Calculated properties

compound & space group & case & theory & remark & result \\
\hline
wurtzite AlN & P63mc & Hf on Al's site next to Zr on Al's site, charge +1, spin 1/2, about C1 symmetry, nucleus: Al with 4 N at 1.88 to 1.90 Å, 5.43 Å from the atom with the most spin, mean of 2 alike & DD-PBE0 on HSE06 geometries & the isotropic part lacks core polarization & ²⁷Al isotropic hyperfine coupling constant 13.1 MHz; axial part b of the aluminum-27 hyperfine interaction (A∥ = A$_{iso}$ + 2b) 0.73 MHz \\
a-InZnO (In:Zn = 2:1) & - & Zn atom (bonded to 4 O; 3.74 Å from the defect) at an O vacancy (charge +2; the missing O was bonded to 4 In; nearest metals In at 2.4 Å, In at 2.4 Å, In at 2.7 Å, In at 2.9 Å and Zn at 3.6 Å) & LAK on r2SCAN geometries & such values missed their lab check; a learned potential made the glass & ⁶⁷Zn NQCC (C_Q) 14.6 MHz \\
gaseous CHFI & - & name: fluoroiodomethyl radical & binary-encounter-Bethe (BEB) theory on G0W0 levels//ωB97X-D3(BJ) & this method missed its lab check & maximum total electron ionization cross section σ$_{max}$ 8.42 Å² \\
reconstructed, initially unterminated m-HfO$_{2}$(001) with 2 F substituting for each O (0.9 per nm²) & - & recoil ejection of HfF from the surface, whole HfF group kicked away from the surface along its normal, ligands shared with neighbours included, 5 Hf-O and 1 F-Hf surface bonds, Hf 1.20 Å below the topmost atom, 1.06 nm² slab cell at 0 K & RPBE on r2SCAN geometries & not checked against measurements & energy cost of removing a neutral HfF group with both fragment and surface held rigid 19.86 eV \\
amorphous Ga-Zn oxide (Ga:Zn = 1:2) & - & Zn atom (bonded to 4 O; 2.49 Å from the defect) at an O vacancy (charge +2; the missing O was bonded to 1 Ga and 3 Zn; nearest metals Zn at 2.1 Å, Ga at 2.3 Å, Zn at 2.5 Å, Zn at 2.7 Å and Zn at 2.9 Å) & HSE06 on r2SCAN geometries & such values missed their lab check; a learned potential made the glass; includes a lasting rearrangement of the glass & ⁶⁷Zn NQCC (C_Q) 15.2 MHz \\
MoSi$_{2}$ & I4/mmm, #139 & yttrium impurity atoms dissolved, chemical-potential range limited by precipitation of the pure elements or by vacancies forming spontaneously, without other compounds as competing phases & PBEsol on r2SCAN geometries & the same calculation in r2SCAN missed its lab check; may not be converged with the cell's size; this route is in doubt & equilibrium activation energy for diffusion by the Mo vacancy mechanism, relative to its most stable site (Mo-rich limit) 10.44 eV; Si-rich equilibrium activation enthalpy of diffusion via V_Mo, with its most stable site as the zero of energy 7.56 eV \\
monoclinic ZrO$_{2}$ & - & pair made of an O monovacancy and Ge at the Zr position (V$_{\mathrm{O}}$–Ge$_{\mathrm{Zr}}$), charge +1, spin 1/2, on the O site with 3 Zr at a mean 2.09 Å, about C1 symmetry, nucleus: O with 3 Zr at 2.10 to 2.20 Å, 2.45 Å from the atom with the most spin & DFT-HSE06 & this charge is never the stable one & smallest-magnitude principal value of the ¹⁷O hyperfine tensor -17.1 MHz; oxygen-17 hyperfine interaction tensor eigenvalue with the middle absolute value -17.2 MHz; largest-magnitude principal value of the ¹⁷O hyperfine tensor -36.2 MHz; core correction A$_{1c}$ to the ¹⁷O Fermi-contact hyperfine coupling 4.81 MHz \\
gaseous Y(OAc)3 & - & name: tris(acetato)yttrium & PBE0-D3(BJ)//ωB97X-D3(BJ) & not checked against measurements & IE_v 9.96 eV; IE_ad 9.61 eV \\
diamond(110) with H covering the rest of the surface & - & reaction C2H2(g) → C2H2* (addition to dangling bonds; one C atom bonds to the bare site) at a bare C atom, H adsorbed on a neighboring C atom, simulation cell of 1.07 nm² & r2SCAN+rVV10 & - & out-of-plane dipole moment change per cell from the starting surface to the transition state (outward positive) -0.17 e Å; surface-normal dipole change per cell (outward positive), from the surface before the step to the adsorbed products -0.09 e Å \\
a-InGaO (In:Ga = 1:1) & - & O atom (bonded to 3 In; 3.32 Å from the defect) at an O vacancy with one H 4.3 Å away (charge -1; as H on metal; the missing O was bonded to 1 In and 2 Ga; the metals nearest to the vacant site are Ga at 1.6 Å, Ga at 1.7 Å, In at 1.8 Å, Ga at 2.7 Å and Ga at 4.2 Å) & DFT-r2SCAN & not checked against measurements; a learned potential made the glass; metals trap two of the electrons, and in HSE06 such forms are almost never as stable as charge +1; without the cell's charged background, about 0.2 eV higher per unit of positive charge; with the core hole its sign may differ & ΔE$_{B}$(O 1s, initial state) with respect to the pristine-film O average -0.55 eV; O 1s binding energy shift in the initial-state approximation, relative to the same atom without the defect -0.15 eV \\
O at the Σ5 (310)[001] symmetric tilt grain boundary in fcc Ir & - & at interstitial sites, 1.07 atoms nm⁻² of solute & DFT-r2SCAN & - & increase in normal expansion over the pure, solute-free grain boundary 0.07 Å \\
6-cation-layer free-standing (10$\bar{1}$0) slab of hexagonal wurtzite AlN (P63mc) & - & 1 Ga_Al in a bare 3×2 cell of 92 Å², dopants in the first subsurface cation layer & r2SCAN+rVV10 & this method missed its lab check & segregation energy of Ga from the film's middle, negative if favorable -0.037 eV per Ga \\
GaP & - & Sb at the Ga position (Sb$_{\mathrm{Ga}}$), charge-state-specific ground-state geometry & DFT-HSE06 & not checked against measurements & relaxation volume ΔV$_{rel}$ of the 0 charge state 18.0 Å3; rate of change of formation energy with (001) in-plane biaxial tensile strain at charge 0 -113 meV/%; formation energy change per unit tensile strain under [110] uniaxial stress, defect charge 0 -55 meV/% \\
CuBr(110) & - & reaction Cu(hfac)* → Cu vacancy + Cu(hfac)(g) at a top Cu atom (originally bonded to 3 Br), 1.78 nm² cell & ωB97M-V//r2SCAN+rVV10 & not checked against measurements; a state may be metastable; the whole slab distorted, so it may not be the real surface & E$_{des}$ of the etch product 2.06 eV \\
Mg:Hf$_{0.25}$Zr$_{0.75}$O$_{2}$ in the antipolar Pbca phase, 6.25 cation% Mg, with compensating V_O on 3.12% of O sites & - & no applied stress, one SQS realization with cell contents Zr$_{23}$Hf$_{7}$Mg$_{2}$O$_{62}$ & DFT (LDA) & not checked against measurements & minimum pseudocubic lattice parameter 4.983 Å; intermediate-length cell edge in the pseudocubic setting 5.050 Å; longest pseudocubic lattice constant 5.158 Å \\
OH/H-terminated Si$_{0.5}$Ge$_{0.5}$(100) (OH on Si and H on Ge of each dimer, alternating sides along the row) & - & surface Si atom (bonded to O, Si and Ge, and to O of the adsorbate; 1.3 Å below the adsorbate-free surface's top heavy atom) beside reacted N2O (split into N2 (with no bond to the surface) and O (on Si)), coverage 0.82 × 10¹⁴ cm⁻² & PBEsol ΔSCF on r2SCAN+rVV10 geometries & one random arrangement of the alloy; other products may be lower & Si 2p3/2 binding energy (referenced to the vacuum level of the adsorbate-free surface, calibrated to one measured line) 105.23 eV; silicon 2p3/2 core-electron binding energy shift (ΔCEBE) from the same level in the substrate 1.46 eV \\
β-Si3N4(10-10) with 4.5 NH2 and 4.5 NH per nm² & - & band of the symmetric N-H stretch of hydrogen-bonded NH2 bonded to Si (one mode per cell) at the reacting site after the step N-H* + HfCl4 → N-HfCl3* + HCl, 1.3 nm² cell & rev-vdW-DF2 & the product may have lower forms & average interatomic distance in the bonds that stretch 1.025 Å \\
uncovered (110) face of tantalum & - & surface Ta atom (bonded to H and 10 Ta; level with the adsorbate-free surface's top heavy atom; one of 4 alike) beside reacted PH3 (split into P (on Ta) and 3 × H (on Ta)), coverage 0.81 × 10¹⁴ cm⁻² & r2SCAN+rVV10 & other products may be lower & d_Ta-H 1.95 Å; d$_{min}$(Ta–Ta) 2.77 Å; largest bonded Ta–Ta distance 3.30 Å \\
GaN & - & pair made of Zn at the Ga position and Sn at the Ga position (Zn$_{\mathrm{Ga}}$–Sn$_{\mathrm{Ga}}$), charge-state-specific ground-state geometry & DFT-r2SCAN & not checked against measurements & minimum principal component of the elastic dipole tensor for q = 0 (positive = expansive) 9.4 eV; intermediate eigenvalue of the elastic dipole tensor in charge state 0 (positive for lattice expansion) 10.2 eV; maximum eigenvalue of the elastic dipole tensor P$_{ij}$ for q = 0 (positive = expansive) 10.2 eV \\
CuAl2 & I4/mcm & C16 structure, in shear on (110) along [001], other stresses relaxed & DFT-r2SCAN & this method missed its lab check; the structure may change to another form before the highest stress; in r2SCAN an instability sets in before the peak & theoretical shear strength at the first true-stress peak 9.05 GPa; τ$_{ideal}$/G 0.234 \\
Sn_6 on unpassivated Ge(100) p(2×2) (buckled-dimer reconstruction) & - & unreacted adsorbed state & rev-vdW-DF2 & the same calculation in r2SCAN+rVV10 missed its lab check; may include a change of the surface itself; a larger cell may hold a lower, longer shape; rests on an intact structure that is metastable against reacting with the surface; the flat form isn't level & energy change on going from the flat-lying to the heaped or upright form 0.45 eV \\
single-layer α-In$_{2}$Se$_{3}$-structured Al$_{2}$Se$_{2}$Te with atomic planes Se/Al/Te/Al/Se from the bottom up & - & polar initial geometry, 4-coordinated metal lower and 6-coordinated metal upper, then relaxed & HSE06 on r2SCAN+rVV10 geometries & not checked against measurements; another form is lower than the polar one & calculated electronic band gap 1.1 eV \\
GeO$_{2}$ with an amorphous structure & - & one HF molecule, lowest-energy interstitial site of one cell, centre 2.44 Å from the nearest pristine host atom, shortest contact with the host H···O 1.61 Å & rev-vdW-DF2 on r2SCAN+rVV10 geometries & not checked against measurements; a learned potential made the glass & energy of solution from the gas phase (negative if energetically favourable) -0.53 eV \\
amorphous Ta$_{2}$O$_{5}$ surface at a coverage of 4.7 OH per nm² & - & surface O atom (bonded to H and Ta, and to Mo of the adsorbate; 1.9 Å below the adsorbate-free surface's top heavy atom) beside intact adsorbed MoO2Cl2, coverage 0.79 × 10¹⁴ cm⁻² & r2SCAN ΔSCF on r2SCAN+rVV10 geometries & its lab check passed, but had no case like this; one small patch, and a learned potential made the glass; the surface is metastable, as it has a lower form & O 1s binding energy (referenced to the vacuum level of the adsorbate-free surface, calibrated to one measured line) 536.97 eV; oxygen 1s core-electron binding energy shift (ΔCEBE) from the same level in the substrate 1.74 eV; initial-state component of the O 1s binding energy shift with respect to the substrate line 0.91 eV; final-state component of the O 1s CLS (referenced to the substrate line) 0.83 eV \\